Simulation summary

| crystal | space group | method | result |
|---|---|---|---|
| indium arsenate | Cmcm, no. 63 | r2SCAN | harmonic mean of the directional hole effective masses 1.691 m0 |
| S3 Sc2 Se1 Zn1 | Cm, no. 8 | PBEsol+U | conduction-band effective mass 1.54 m0 |